monoclinic Au-Cd-In compound Au3Cd2In in #13 by r2SCAN => calculated band gap 0.0 eV
rhombohedral bismuth scandium selenide BiSc3Se6 in #148 by HSE06 => volume 27 Å^3/atom
BaB2O4 in R3c by HSE06 => calculated Eg (direct) 6.60 eV, calculated band-gap energy (incl. SOC) 6.54 eV, mass per unit volume 3.77 g/cm³, energy relative to the most stable decomposition products -15 meV atom⁻¹; vs measured: band gap = 6.2 eV (direct), density = 3.85 g/cm³ (β, calculated from X-ray cell, X-ray diffraction)
tetragonal cesium cobalt arsenide CsCo2As2 in #139 by r2SCAN => compression modulus 53 GPa
CdAu2SnS4 in C2/c by HSEsol => calculated band gap 1.3 eV
orthorhombic LiBiHgAl2Te3 in #25 by r2SCANh => calculated band gap 0.3 eV
Cs8KYZr3Sb8 in C2 by r2SCAN => mass per unit volume 4.07 g/cm³, energy relative to the most stable decomposition products 12 meV atom⁻¹, E_coh 3.01 eV atom⁻¹
rhombohedral sodium dysprosium tantalum oxide NaDy2TaO6 in #146, gap: G0W0 by G₀W₀@r2SCAN (remark: 4f levels left out) => calculated lowest direct QP bandgap (G0W0, before subtracting the exciton binding energy) 6.29 eV
rhombohedral Ge4O3F9 in #146 by r2SCAN+rVV10 (remark: the magnetic order is undecided) => maximum local magnetic moment 0.14 μ_B, magnetic polarization J 0.06 T, absolute value of the spin polarization at EF 45 %
Ag6Ge4Si4BP13 in I-4 by r2SCAN => calculated band gap 0.3 eV
rhombohedral Ba-Au-Sn compound Ba2AuSn16 in #166 by r2SCAN => mass per unit volume 5.64 g/cm³, E_coh 3.35 eV atom⁻¹, density of states at the Fermi level 0.158 per eV per atom
orthorhombic Sb2Se2S in #62 by r2SCAN+rVV10 => E_f -0.3 eV atom⁻¹
tetragonal Mg-Rh-Pt compound Mg4RhPt in #97, spin-orbit: if heavy by Ziman's formula (on r2SCAN's electron-phonon coupling, with PBEsol's spin-orbit correction) => phonon-limited TCR at room temperature (r2SCAN, including any SOC correction) 0.367 % per K
rhombohedral rubidium gadolinium yttrium sulfide Rb2GdYS4 in #166 by r2SCAN => E_f -2.1 eV atom⁻¹
Ni2Ir2Pt in C2/m, wavelength: 633, thickness: 10 by r2SCAN => color coordinate b* 3, chroma 3, solar-weighted absorptance of a planar surface 23 %, light transmittance τv of a layer of thickness 10 nm under daylight illumination 11 %, width of the energy window where the principal components of Re ε differ in sign 0.00 eV, absolute reflectance anisotropy between polarizations at 633 nm 2 points
tetragonal lithium silver indium telluride LiAg3In4Te8 in #81 by HSE06 => calculated band gap 1.3 eV
hexagonal francium hydride FrH in #194 by r2SCAN => E_f -0.1 eV atom⁻¹
orthorhombic nickel chromium tungsten oxide Ni2CrWO8 in #51 by r2SCAN => E_f -1.8 eV atom⁻¹
Ti4SiN3 in P-3m1 by anisotropic Eliashberg theory in r2SCAN => anisotropic Migdal–Eliashberg critical temperature Tc calculated with r²SCAN 4.2 K
Cd2AsI in I-42d, (101) surface by r2SCAN+rVV10 (remark: perhaps lowered by a distortion) => surface energy σ 0.4 J m⁻²
orthorhombic CuBe2BS4 in #31 by PBEsol => high-frequency relative permittivity 6.79, lowest Γ-point optical vibrational wavenumber 97 cm-1, maximum phonon frequency ω_max at Γ (with NAC) 713 cm-1, mean polar phonon frequency 569 cm-1
orthorhombic lanthanum iridium boride La2IrB2 in #71 by PBEsol => total magnetic moment per atom 0.0 Bohr magnetons per atom
hexagonal cesium magnesium titanium bromide Cs3MgTiBr9 in #182 by r2SCAN => calculated Kane energy parameter of the lowest vertical band-to-band transition 0.00 eV
orthorhombic potassium copper oxide KCuO2 in #47, temperature: 300 by HSE06 => phonon thermal conductivity along c at room temperature from Boltzmann transport calculations with the HSE06 hybrid functional 2.61 W/(m K)
tetragonal tantalum molybdenum nitride TaMoN in #129 by the Boltzmann equation for a metal (on r2SCAN's electron-phonon coupling, with PBEsol's spin-orbit correction) => r2SCAN electron mean free path at room temperature, including any spin-orbit correction 16.1 nm, phonon-limited electrical resistivity at room temperature (r2SCAN, including any spin-orbit correction) 12.50 μΩ-cm, line resistivity at 8 nm linewidth and 300 K (square cross-section, r2SCAN with any spin-orbit coupling correction) 24.9 μΩ-cm, τ_Drude (300 K, r2SCAN, SOC-corrected where applicable) 13.5 fs, resistivity anisotropy ρ_max/ρ_min (r2SCAN, with any spin-orbit correction) 7.72, minimum over directions of the phonon-limited resistivity ρ at room temperature (r2SCAN, with SOC correction if any) 8.87 μΩ-cm
KAlSn5 in C2 by r2SCAN+rVV10 => total magnetic moment per atom 0.0 Bohr magnetons per atom
Sn2GeTe3 in P31 by r2SCAN => mass per unit volume 6.08 g/cm³, energy relative to the most stable decomposition products 21 meV atom⁻¹, E_coh 3.05 eV atom⁻¹
monoclinic scandium titanium nitride Sc2TiN3 in #12 by r2SCAN => mass per unit volume 4.66 g/cm³, energy relative to the most stable decomposition products 5 meV atom⁻¹, density of states at the Fermi level 0.24 per eV per atom
hexagonal hafnium bromide HfBr2 in #194, carriers: holes by PBEsol, with HSE06's band energies => hole mobility along the highest-mobility axis (full matrix elements) 1100 cm²/(V s), basal-plane hole mobility 1100 cm²/(V s), hole mobility μh along the tetragonal, trigonal or hexagonal c axis 350 cm²/(V s), hole mobility weighted by the density-of-states effective mass to the power 3/2 770 cm²/(V s), momentum relaxation time τm for holes 260 fs, thermopower magnitude at a hole density of 10¹⁸ cm⁻³ from the same model 440 μV/K
V3BeN in Cmcm, spin-orbit: if heavy by r2SCAN with the coupling to phonons => Sommerfeld coefficient γ (r2SCAN, SOC-corrected where applicable) 8.08 mJ/(mol K²)
tetragonal Ti-Mo-Ga compound TiMo2Ga in #131 by r2SCAN (remark: the magnetic order is undecided) => total magnetic moment per atom 0.0 Bohr magnetons per atom
Cu4SnP10 in R3m, temperature: 600, bands: hse06, carriers: electrons, doping: 19 by strained cells' stresses (r2SCAN) => longitudinal (P-wave) modulus fed into AMSET 145 GPa